[r2SCAN] cesium heptafluoroxenate (space group P2₁3, No. 198): largest coupling of a longitudinal thickness vibration = 0.4 %, largest longitudinal piezoelectric strain coefficient = 5.3 pC/N, largest longitudinal piezoelectric stress coefficient = 0.08 C/m², largest transverse coefficient e31,f of a clamped film = 0.08 C/m², largest longitudinal piezoelectric voltage coefficient = 89.9 mV m/N, largest harvesting figure e31,f²/ε = 0.1 GPa
[r2SCAN] BaLi₂S₄Sn (space group I4̄2m, No. 121): largest coupling of a longitudinal thickness vibration = 1.3 %, largest longitudinal piezoelectric strain coefficient = 5.8 pC/N, largest longitudinal piezoelectric stress coefficient = 0.27 C/m², largest longitudinal piezoelectric voltage coefficient = 69.0 mV m/N, hydrostatic piezoelectric coefficient = 0.0 pC/N, largest piezoelectric shear coefficient = 14.8 pC/N
[r2SCAN] wurtz-stannite CdLi₂S₄Si: largest coupling of a longitudinal thickness vibration = 2.2 %, largest longitudinal piezoelectric strain coefficient = 6.8 pC/N, largest longitudinal piezoelectric stress coefficient = 0.35 C/m², largest transverse coefficient e31,f of a clamped film = 0.34 C/m², largest longitudinal piezoelectric voltage coefficient = 96.1 mV m/N, largest harvesting figure e31,f²/ε = 1.7 GPa
[r²SCAN+rVV10] ordered LiI₀.₅Br₀.₅ (space group Pna2₁, No. 33): largest coupling of a longitudinal thickness vibration = 5.3 %, largest longitudinal piezoelectric strain coefficient = 17.0 pC/N, largest longitudinal piezoelectric stress coefficient = 0.27 C/m², largest transverse coefficient e31,f of a clamped film = 0.27 C/m², largest longitudinal piezoelectric voltage coefficient = 333.0 mV m/N, largest harvesting figure e31,f²/ε = 1.5 GPa
[r2SCAN] AlLiS₄Si (space group I4̄, No. 82): largest coupling of a longitudinal thickness vibration = 0.7 %, largest longitudinal piezoelectric strain coefficient = 3.9 pC/N, largest longitudinal piezoelectric stress coefficient = 0.18 C/m², largest longitudinal piezoelectric voltage coefficient = 65.0 mV m/N, hydrostatic piezoelectric coefficient = 0.0 pC/N, largest piezoelectric shear coefficient = 14.1 pC/N
[r2SCAN] Bi2ScInO6 (space group R3): largest coupling of a longitudinal thickness vibration = 39.5 %, largest longitudinal piezoelectric strain coefficient = 88.8 pC/N, largest longitudinal piezoelectric stress coefficient = 4.61 C/m², largest transverse coefficient e31,f of a clamped film = 5.26 C/m², largest longitudinal piezoelectric voltage coefficient = 124.7 mV m/N, largest harvesting figure e31,f²/ε = 47.5 GPa
[r2SCAN] rhombohedral perovskite mercury titanate (space group R3c, No. 161): largest coupling of a longitudinal thickness vibration = 27.3 %, largest longitudinal piezoelectric strain coefficient = 61.7 pC/N, largest longitudinal piezoelectric stress coefficient = 7.04 C/m², largest transverse coefficient e31,f of a clamped film = 6.31 C/m², largest longitudinal piezoelectric voltage coefficient = 57.1 mV m/N, largest harvesting figure e31,f²/ε = 37.5 GPa
[r2SCAN] Be₃O₄Sr (space group P6̄2c, No. 190): largest coupling of a longitudinal thickness vibration = 0.0 %, largest longitudinal piezoelectric strain coefficient = 0.4 pC/N, largest longitudinal piezoelectric stress coefficient = 0.09 C/m², largest transverse coefficient e31,f of a clamped film = 0.11 C/m², largest longitudinal piezoelectric voltage coefficient = 5.8 mV m/N, largest harvesting figure e31,f²/ε = 0.2 GPa
[r2SCAN] ordered Zr₀.₅Ti₀.₅O₂ (space group Pc, No. 7): largest coupling of a longitudinal thickness vibration = 4.3 %, largest longitudinal piezoelectric strain coefficient = 11.5 pC/N, largest longitudinal piezoelectric stress coefficient = 1.78 C/m², largest transverse coefficient e31,f of a clamped film = 2.08 C/m², largest longitudinal piezoelectric voltage coefficient = 43.0 mV m/N, largest harvesting figure e31,f²/ε = 16.8 GPa
[r²SCAN+rVV10] Cl₃Na₇S₂ (space group P3m1, No. 156): largest coupling of a longitudinal thickness vibration = 12.3 %, largest longitudinal piezoelectric strain coefficient = 19.6 pC/N, largest longitudinal piezoelectric stress coefficient = 0.55 C/m², largest longitudinal piezoelectric voltage coefficient = 256.2 mV m/N, hydrostatic piezoelectric coefficient = 12.5 pC/N, largest piezoelectric shear coefficient = 19.1 pC/N
[r2SCAN] indium oxyhydroxide (space group Pmn2₁, No. 31): largest coupling of a longitudinal thickness vibration = 5.5 %, largest longitudinal piezoelectric strain coefficient = 5.0 pC/N, largest longitudinal piezoelectric stress coefficient = 1.09 C/m², largest longitudinal piezoelectric voltage coefficient = 51.0 mV m/N, hydrostatic piezoelectric coefficient = 4.7 pC/N, largest piezoelectric shear coefficient = 5.7 pC/N
[r2SCAN] beta-lithium orthovanadate: largest coupling of a longitudinal thickness vibration = 7.1 %, largest longitudinal piezoelectric strain coefficient = 10.7 pC/N, largest longitudinal piezoelectric stress coefficient = 0.71 C/m², largest transverse coefficient e31,f of a clamped film = 0.64 C/m², largest longitudinal piezoelectric voltage coefficient = 144.0 mV m/N, largest harvesting figure e31,f²/ε = 5.9 GPa
[r2SCAN] F₃O₄PSn₃ (space group R3, No. 146): largest coupling of a longitudinal thickness vibration = 21.2 %, largest longitudinal piezoelectric strain coefficient = 40.9 pC/N, largest longitudinal piezoelectric stress coefficient = 1.19 C/m², largest transverse coefficient e31,f of a clamped film = 0.87 C/m², largest longitudinal piezoelectric voltage coefficient = 220.3 mV m/N, largest harvesting figure e31,f²/ε = 4.0 GPa
[r2SCAN] MoNaO₆Ta (space group R3, No. 146): largest coupling of a longitudinal thickness vibration = 54.2 %, largest longitudinal piezoelectric stress coefficient = 6.84 C/m², hydrostatic piezoelectric coefficient = 12.3 pC/N, least principal strain coefficient in a field along the polar axis = 0.0 pC/N, largest coupling of a shear thickness vibration = 92.9 %
[r2SCAN] Ca₂O₉Rb₂Si₃ (space group Pc, No. 7): largest coupling of a longitudinal thickness vibration = 1.5 %, largest longitudinal piezoelectric strain coefficient = 5.0 pC/N, largest longitudinal piezoelectric stress coefficient = 0.30 C/m², largest transverse coefficient e31,f of a clamped film = 0.39 C/m², largest longitudinal piezoelectric voltage coefficient = 81.4 mV m/N, largest harvesting figure e31,f²/ε = 2.6 GPa
[r²SCAN+rVV10] Ba₂CaCl₃I₃ (space group P31m, No. 157): largest coupling of a longitudinal thickness vibration = 3.2 %, largest longitudinal piezoelectric strain coefficient = 6.7 pC/N, largest longitudinal piezoelectric stress coefficient = 0.31 C/m², largest longitudinal piezoelectric voltage coefficient = 84.0 mV m/N, hydrostatic piezoelectric coefficient = 11.9 pC/N, largest piezoelectric shear coefficient = 10.1 pC/N
[r²SCAN+rVV10] Ba₂Br₃CaI₃ (space group P6̄2m, No. 189): largest coupling of a longitudinal thickness vibration = 0.2 %, largest longitudinal piezoelectric strain coefficient = 3.1 pC/N, largest longitudinal piezoelectric stress coefficient = 0.10 C/m², largest longitudinal piezoelectric voltage coefficient = 32.7 mV m/N, hydrostatic piezoelectric coefficient = 0.0 pC/N, largest piezoelectric shear coefficient = 6.3 pC/N
[r2SCAN] metaboric acid (space group Cc, No. 9): largest coupling of a longitudinal thickness vibration = 21.2 %, largest longitudinal piezoelectric strain coefficient = 12.3 pC/N, largest longitudinal piezoelectric stress coefficient = 1.92 C/m², largest longitudinal piezoelectric voltage coefficient = 177.0 mV m/N, hydrostatic piezoelectric coefficient = 11.6 pC/N, largest piezoelectric shear coefficient = 18.9 pC/N
[r2SCAN] GeNa₂S₄Zn (space group I4̄, No. 82): largest coupling of a longitudinal thickness vibration = 5.9 %, largest longitudinal piezoelectric stress coefficient = 0.53 C/m², largest transverse coefficient e31,f of a clamped film = 1.38 C/m², largest harvesting figure e31,f²/ε = 19.2 GPa, hydrostatic piezoelectric coefficient = 0.0 pC/N, largest coupling of a shear thickness vibration = 34.4 %
[r²SCAN+rVV10] cesium germanium iodide (space group R3m, No. 160): largest coupling of a longitudinal thickness vibration = 13.9 %, largest longitudinal piezoelectric strain coefficient = 32.6 pC/N, largest longitudinal piezoelectric stress coefficient = 0.74 C/m², largest transverse coefficient e31,f of a clamped film = 0.20 C/m², largest longitudinal piezoelectric voltage coefficient = 210.3 mV m/N, largest harvesting figure e31,f²/ε = 0.2 GPa
[r2SCAN] Li2GeO3 (space group Cmc21): largest coupling of a longitudinal thickness vibration = 11.3 %, largest longitudinal piezoelectric strain coefficient = 11.0 pC/N, largest longitudinal piezoelectric stress coefficient = 1.09 C/m², largest transverse coefficient e31,f of a clamped film = 0.74 C/m², largest longitudinal piezoelectric voltage coefficient = 135.5 mV m/N, largest harvesting figure e31,f²/ε = 7.4 GPa
[r2SCAN] HgAl2S4 (space group I-4): largest coupling of a longitudinal thickness vibration = 2.3 %, largest longitudinal piezoelectric strain coefficient = 7.0 pC/N, largest longitudinal piezoelectric stress coefficient = 0.42 C/m², largest transverse coefficient e31,f of a clamped film = 0.42 C/m², largest longitudinal piezoelectric voltage coefficient = 76.0 mV m/N, largest harvesting figure e31,f²/ε = 1.9 GPa
[r²SCAN+rVV10] Li₂S₃Si (space group Cmc2₁, No. 36): largest coupling of a longitudinal thickness vibration = 1.8 %, largest longitudinal piezoelectric strain coefficient = 7.0 pC/N, largest longitudinal piezoelectric stress coefficient = 0.30 C/m², largest transverse coefficient e31,f of a clamped film = 0.33 C/m², largest longitudinal piezoelectric voltage coefficient = 100.4 mV m/N, largest harvesting figure e31,f²/ε = 1.6 GPa
[r2SCAN] lithium hydrosulfide (space group Cc, No. 9): largest coupling of a longitudinal thickness vibration = 1.8 %, largest longitudinal piezoelectric stress coefficient = 0.14 C/m², largest transverse coefficient e31,f of a clamped film = 0.15 C/m², largest harvesting figure e31,f²/ε = 0.5 GPa, hydrostatic piezoelectric coefficient = 3.1 pC/N